Computed values

The (012) surface of Hf2CoAs in P21/m was studied in DFT (r2SCAN), where its E_vac − E_F equals 3.93 eV.

The (100) surface of RuH in Fm-3m was studied in DFT (r2SCAN), where its E_vac − E_F equals 5.14 eV.

Within DFT (r2SCAN), a (001) slab of orthorhombic Ga2Au2Ba in Pnma is found to have an E_vac − E_F of 2.71 eV.

A (001) slab of orthorhombic NiLa2Sb in Pnma was studied in r2SCAN+rVV10, where its E_vac − E_F equals 2.87 eV.

The (10-10) surface of BaNbS3 in P63/mmc was studied in r2SCAN+rVV10, where its E_vac − E_F equals 3.37 eV.

A (100) slab of orthorhombic PtLu in Pnma was studied in DFT (r2SCAN), where its E_vac − E_F equals 2.69 eV.

Within DFT (r2SCAN), a (100) slab of orthorhombic Zn6AgRh5 in Immm is found to have an E_vac − E_F of 4.74 eV.

Within r2SCAN+rVV10, a (110) slab of orthorhombic IrNi2 in Cmcm is found to have an E_vac − E_F of 4.81 eV.

A (010) slab of orthorhombic MnYB in Cmcm was studied in DFT (r2SCAN), where its E_vac − E_F equals 3.71 eV.

Within DFT (r2SCAN), a (114) slab of tetragonal Pt2Pd2Sr2P3 in I-4m2 is found to have an E_vac − E_F of 3.76 eV.

A (102) slab of monoclinic MoVTi3 in C2/m was studied in DFT (r2SCAN), where its E_vac − E_F equals 3.38 eV.

A (201) slab of ullmannite-type PdSbTe was studied in DFT (r2SCAN), where its E_vac − E_F equals 4.72 eV.

Within DFT (r2SCAN), a (31-2) slab of monoclinic AgLa5Te4 in C2/m is found to have an E_vac − E_F of 2.84 eV.

Within DFT (r2SCAN), the (110) surface of Fe5Ga3 in Cmmm is found to have an E_vac − E_F of 4.49 eV.

A (01-12) slab of Chevrel phase Mo6InS8 was studied in DFT (r2SCAN), where its E_vac − E_F equals 5.36 eV.

A (101) slab of tetragonal Al6MoZr in P4/mmm was studied in DFT (r2SCAN), where its E_vac − E_F equals 4.27 eV.